Al5Nb (space group P6322, hexagonal); PET-MAD-S 1.6 (machine-learned potential); modulus of rigidity (Hill average) 50.02 GPa; isotropic Young's modulus in the Voigt–Reuss–Hill (VRH) scheme 130.0 GPa; elastic constant C11 152.6 GPa; elastic constant C12 87.93 GPa; elastic constant C13 67.57 GPa; elastic constant C33 225.9 GPa
TlCs2Cl3 (space group Immm, orthorhombic); MACE-MPA-0 (machine-learned potential); modulus of rigidity (Hill average) 5.91 GPa; isotropic Young's modulus in the Voigt–Reuss–Hill (VRH) scheme 15.53 GPa; Poisson's ratio (Hill) 0.314; v_L (polycrystal) 2.357 km/s; S-wave velocity of the polycrystalline material 1.227 km/s; Debye temperature (elastic) 118.9 K
BiInS2 (space group R-3m, rhombohedral); PET-OMat-S (machine-learned potential); modulus of rigidity (Hill average) 17.53 GPa; isotropic Young's modulus in the Voigt–Reuss–Hill (VRH) scheme 46.14 GPa; elastic constant C11 70.44 GPa; elastic constant C12 24.73 GPa; elastic constant C13 34.93 GPa; elastic constant C33 48.99 GPa
BaGeF (space group R-3m); SevenNet-0 (machine-learned potential); modulus of rigidity (Hill average) 16.21 GPa; isotropic Young's modulus in the Voigt–Reuss–Hill (VRH) scheme 44.09 GPa; elastic constant C11 79.65 GPa; elastic constant C12 49.13 GPa; elastic constant C13 35.38 GPa; elastic constant C33 75.68 GPa
AlNiCuHf (space group F-43m, cubic); SevenNet-l3i5 (machine-learned potential); modulus of rigidity (Hill average) 17.01 GPa; isotropic Young's modulus in the Voigt–Reuss–Hill (VRH) scheme 48.70 GPa; elastic constant C11 128.3 GPa; elastic constant C12 113.0 GPa; elastic constant C44 28.75 GPa; Poisson's ratio (Hill) 0.431
Pb2MgS2Se (space group I4/mmm, tetragonal); PET-OMAD-S (machine-learned potential); modulus of rigidity (Hill average) 16.71 GPa; isotropic Young's modulus in the Voigt–Reuss–Hill (VRH) scheme 45.28 GPa; elastic constant C11 87.22 GPa; elastic constant C12 51.73 GPa; elastic constant C13 19.90 GPa; elastic constant C33 110.4 GPa
MgZn2Cd2Te5 (space group P1); PET-OMat-S (machine-learned potential); modulus of rigidity (Hill average) 16.25 GPa; isotropic Young's modulus in the Voigt–Reuss–Hill (VRH) scheme 42.52 GPa; frequency of the highest optical mode at Γ in the computed cell 236.8 1/cm; enthalpy of mixing ΔH_mix from the I-4 end members MgZn4Te5 and MgCd4Te5 2.242 meV atom⁻¹; Poisson's ratio (Hill) 0.308; v_L (polycrystal) 3.390 km/s
Ga3BP4 (space group P-4m2); MACE-MPA-0+D3(BJ) (machine-learned potential); modulus of rigidity (Hill average) 44.21 GPa; isotropic Young's modulus in the Voigt–Reuss–Hill (VRH) scheme 114.8 GPa; elastic constant C11 153.6 GPa; elastic constant C12 41.04 GPa; elastic constant C13 79.46 GPa; elastic constant C33 153.2 GPa
CoFeBa4O6 (space group C2/m, monoclinic); HSE06; modulus of rigidity (Hill average) 41.16 GPa; isotropic Young's modulus in the Voigt–Reuss–Hill (VRH) scheme 107.2 GPa; frequency of the highest optical mode at Γ in the computed cell 518.5 1/cm; max. atomic spin moment m_s 3.489 Bohr magnetons; enthalpy of mixing ΔH_mix from the Immm end members Ba2FeO3 and Ba2CoO3 -12.87 meV atom⁻¹; Poisson's ratio (Hill) 0.302
potassium hexafluorotantalate(V) (space group Fm-3m, cubic); SevenNet-l3i5 (machine-learned potential); modulus of rigidity (Hill average) 4.75 GPa; isotropic Young's modulus in the Voigt–Reuss–Hill (VRH) scheme 13.02 GPa; elastic constant C11 39.82 GPa; elastic constant C12 5.01 GPa; elastic constant C44 1.16 GPa; Poisson's ratio (Hill) 0.369
In7As2Sb5 (space group R3m); PET-MAD-S 1.6 (machine-learned potential); modulus of rigidity (Hill average) 22.17 GPa; isotropic Young's modulus in the Voigt–Reuss–Hill (VRH) scheme 57.37 GPa; elastic constant C11 80.98 GPa; elastic constant C12 31.05 GPa; elastic constant C13 26.91 GPa; elastic constant C33 86.29 GPa
Rb4PI (space group R-3m, rhombohedral); PET-OMat-S (machine-learned potential); modulus of rigidity (Hill average) 4.46 GPa; isotropic Young's modulus in the Voigt–Reuss–Hill (VRH) scheme 11.38 GPa; elastic constant C11 16.02 GPa; elastic constant C12 7.74 GPa; elastic constant C13 5.09 GPa; elastic constant C33 10.81 GPa